PET-MAD (a learned potential) predicts that the Σ5(210) grain boundary of Cu doped interstitially with S at site 1 has a GB segregation energy E$_{seg}$ per defect of -1.01 eV, a grain boundary energy of -0.166 J/m2 and an excess volume of 1.27 Å.
PET-MAD (a learned potential, unrelaxed) predicts that a-Co$_{0.50}$Si$_{0.50}$/Si interface model 3 with B_Si in plane 3 (site 1, 4 Si in the first shell) has an energy of segregation from the bulk of 0.0247 eV.
PET-MAD (a learned potential) gives O adsorbed on monolayer Pt on Ru(0001) after exposure to 10 L of O$_2$ at 450 K an adsorption energy E$_{ads}$ of the final O adatoms of -0.785 eV and a ⟨E$_{ads}$(O)⟩ of -1.30 eV.
PET-MAD (a learned potential) predicts that the Cu Σ13(510) GB with interstitial C at site 2 has a GB segregation energy E$_{seg}$ per defect of -0.558 eV, a grain boundary energy of 0.655 J/m2 and an excess volume of 0.373 Å.
HSE06 + spin-orbit coupling gives the antimony dopant replacing silicon at film site 11, next to 6 Ti and 2 Si atoms, in sample 2 of an amorphous Ti$_{0.62}$Si$_{0.38}$ contact to silicon an energy of segregation from the bulk of -0.28 eV and an electron injection barrier shift of -0.00574 eV.
BEEF-vdW (VASP) predicts that O$_2$ on Rh(111) at zero precoverage has a dissociation barrier of O$_2$ of 0.00 eV, an O$_2$ dissociative chemisorption energy of -3.27 eV and an electron work function prior to the arrival of O$_2$ of 5.27 eV.
hybrid DFT (HSE06) gives the Ge jump around site 1 (Si-O-Si bond angles of 118° and 132°) along O-Ge(on Si⁴⁺ site)-O in Si(001)/SiO$_2$ interface model A strained by +1.0% a formation energy E$_f$ relative to the atom in bulk crystalline Si of 3.10 eV and a ΔE of the hop of -0.601 eV.
a tunnelling model on r²SCAN (VASP, relaxed) predicts that Sn for Si in plane 3 (site 3, with 4 Si as neighbours) at a contact of amorphous Co0.50Si0.50 on Si, sample 2 has a log10 of the specific contact resistivity in Ω·cm² of -8.86.
PET-MAD (a learned potential) predicts that N hopping along O-Al(for Si⁴⁺)-F(for O) at a Si(110)/SiO2 interface, model A (around 29: Si-O-Si 143° and 157°) at -1.2% strain has a formation energy E$_f$ relative to the atom in bulk crystalline Si of 3.54 eV and a ΔE of the hop of -1.28 eV.
kinetic Monte Carlo on PET-MAD (a learned potential) predicts that the oxygen adlayer formed by exposing Mo(110) to 300 langmuirs of O$_2$ at 600 K has an O$_{ads}$ coverage of 0.92 ML.
r²SCAN (VASP, on a learned potential's structure, coarse mesh) gives a Σ3 (111) twin boundary in tungsten with sulfur replacing the host atom at the crowded site a GB segregation energy E$_{seg}$ per defect of -3.09 eV and a grain boundary energy of -0.153 J/m2.
a tunnelling model on r²SCAN (VASP, relaxed) gives a-Ti$_{0.50}$Si$_{0.50}$/Si interface model 3 with In_Si in plane 3 (site 2, 4 Si in the first shell) a log10 of the specific contact resistivity in Ω·cm² of -8.96.
PET-MAD (a learned potential) gives adsorbed oxygen on a single-layer Pd skin on Rh(111) (slab strained by -0.5%) an E$_{ads}$(O) at 1/4 ML of -1.82 eV, an O adsorption energy (θ = 1/4 → 1/2 ML) of -1.08 eV, a differential E$_{ad}$ of O (θ from 1/2 to 1 ML) of 0.364 eV and an O–surface stretching frequency at 1/4 ML of 481 cm⁻¹.
PET-MAD (a learned potential) predicts that Si hopping along Si³⁺-O-C(for Si⁴⁺) at a Si(110)/SiO2 interface, model D (across 32: Si-O-Si 178°) has a formation energy E$_f$ relative to the atom in bulk crystalline Si of 3.35 eV and a ΔE of the hop of -1.48 eV.
OrbMol (a learned potential, on PBE0 structures) gives the insertion of CHI into H3C-SiH3 an E(TS) − E(separated reactants) for insertion of 9.16 kJ/mol, an overall reaction energy of -368.80 kJ/mol and an E$_T$ − E$_S$ of the attacking species of 11.09 kJ/mol.
PET-MAD (a learned potential) predicts that N hop via O–Si⁴⁺–O in a-SiO$_2$ (model A, site 143, θ(Si–O–Si) = 174°, 130°, strain ε = +8.0%) has a formation energy E$_f$ relative to the atom in bulk crystalline Si of 4.44 eV and a ΔE of the hop of -1.50 eV.
r²SCAN (VASP, free layers: 2, k points: 12, layers: 4) predicts that O* on the Os monolayer of Os/Ag/Au(111) with +1.5% applied strain has an E$_{ads}$(O) at 1/4 ML of -4.54 eV, an O adsorption energy (θ = 1/4 → 1/2 ML) of -3.66 eV, a differential E$_{ad}$ of O (θ from 1/2 to 1 ML) of -2.09 eV and an O–surface stretching frequency at 1/4 ML of 338 cm⁻¹.
DFT (r2SCAN) predicts that B for Si in plane 3 (site 2, with 4 Si as neighbours) at a contact of amorphous Ti0.33Si0.67 on Si, sample 3 has a ΔV on dopant incorporation of -10.1 Å³, an E$_{res}$ after dopant removal of 0.0012 eV and a magnitude of the residual volume change ΔV$_{res}$ after dopant removal of 0.0095 Å³.
HSE06 + spin-orbit coupling gives a-Ti$_{0.50}$Si$_{0.50}$/Si interface model 21 with Se_Si in plane 3 (site 2, 4 Si in the first shell) an energy of segregation from the bulk of -1.51 eV and an electron injection barrier shift of -0.624 eV.
r²SCAN (VASP, on a learned potential's structure, coarse mesh) predicts that the Si-doped Rh Σ11(113) GB (tight substitutional site, 2× cell) has a GB segregation energy E$_{seg}$ per defect of -0.0240 eV and a grain boundary energy of 0.465 J/m2.
LDA (SIESTA, on a learned potential's structure, single-ζ) predicts that a Σ27(552) grain boundary in Mo with S in hole 1 and S for its tight atom has a RA product of 1.090 fΩ m².
CCSD(T) at the basis limit gives the insertion of CF(OH) into H3C-SiH3 an E(TS) − E(separated reactants) for insertion of 105.09 kJ/mol, an overall reaction energy of -170.35 kJ/mol and an E$_T$ − E$_S$ of the attacking species of 242.77 kJ/mol.
PET-MAD (a learned potential) gives a Cu Σ3(111) grain boundary with O at interstitial site 2 and a vacancy at the loose site (3-fold supercell) a GB segregation energy E$_{seg}$ per defect of -0.316 eV, a grain boundary energy of 0.556 J/m2 and an excess volume of 0.730 Å.
PET-MAD (a learned potential) gives N hopping along O-Si⁴⁺-S(for O) in amorphous SiO2, model A (around 79: Si-O-Si 137° and 138°) at -3.0% strain a ΔE of the hop of -1.99 eV and a diffusion barrier of 1.14 eV.
PET-MAD (a learned potential) predicts that Al migration along the Si¹⁺–Si¹⁺–O path at the Si(110)/SiO$_2$ interface (model A, entry 61, Si–Si bond length 2.31 Å, Si–O–Si bond angle 150°) has a formation energy E$_f$ relative to the atom in bulk crystalline Si of 1.65 eV and a diffusion barrier of 0.223 eV.
LDA (Quantum ESPRESSO, on a learned potential's structure) gives Cu Σ9(221) GB + O_i (site 1) + S_Cu (tight site) a GB segregation energy E$_{seg}$ per defect of -0.782 eV and a grain boundary energy of -0.4 J/m2.
HSE06 (our DFT code, unrelaxed) predicts that Al for Si in plane 2 (site 1, with 4 Si as neighbours) at a contact of amorphous Ti0.50Si0.50 on Si, sample 14 has an energy of segregation from the bulk of -1.02 eV and an electron injection barrier shift of 0.250 eV.
r²SCAN (VASP, relaxed) predicts that substitutional P on Si site 2 (2 Ge and 2 Si neighbors) in layer 3 of the a-Ti$_{0.50}$(Si,Ge)0.50/Si$_{0.5}$Ge$_{0.5}$ interface (sample 12) has an energy of segregation from the bulk of -0.521 eV, an electron injection barrier shift of -0.821 eV and a ΔV on dopant incorporation of -0.314 Å³.
kinetic Monte Carlo on the mean of r²SCAN and BEEF-vdW gives the oxygen adlayer formed by exposing Zr(0001) to 1 langmuirs of O$_2$ at 400 K an O$_{ads}$ coverage of 0.11 ML.
HSE06 (VASP, on relaxed structures) gives O hopping along Si¹⁺-CH2(for O)-Si³⁺ at a Si(001)/SiO2 interface, model B (across 31: Si-O-Si 167°) at +7.0% strain a ΔE of the hop of -0.377 eV and a diffusion barrier of 3.03 eV.
PET-MAD (a learned potential) predicts that O* on the Pd monolayer of Pd/Au/Nb(110) with +2% applied strain has an E$_{ads}$(O) at 1/4 ML of -2.42 eV, an O adsorption energy (θ = 1/4 → 1/2 ML) of -1.67 eV, a differential E$_{ad}$ of O (θ from 1/2 to 1 ML) of -0.962 eV and an O–surface stretching frequency at 1/4 ML of 329 cm⁻¹.
BEEF-vdW (VASP) gives an oxygen adlayer on W(110) an E$_{ads}$(O) at 1/4 ML of -4.05 eV, an O adsorption energy (θ = 1/4 → 1/2 ML) of -3.91 eV, a differential E$_{ad}$ of O (θ from 1/2 to 1 ML) of -3.39 eV, a Δφ(θ = 1/4 ML) of 0.10 eV and an O–surface stretching frequency at 1/4 ML of 505 cm⁻¹.